Simulation summary

At the r2SCAN+rVV10 level, benzaldehyde adsorbed on β-Si3N4(0001) with 6.0 F and 6.0 NH per nm² (coverage 0.67 × 10¹⁴ cm⁻², molecular state) shows an energy cost of deforming the surface to its adsorbed geometry of 0.06 eV, an adsorbate deformation energy of 0.03 eV, an interaction energy between the deformed adsorbate and the deformed surface of -0.71 eV and an E$_{ads}$,nl (nonlocal dispersion part of the adsorption energy) of -0.30 eV.